DFT results

crystal & space group & functional & remark & highest phonon wavenumber at q = 0 (without LO–TO splitting) [cm⁻¹] \\
\hline
Ag2GaSn & P4/mmm, tetragonal & MACE-MPA-0 (machine-learned potential) & without LO-TO splitting & 119 \\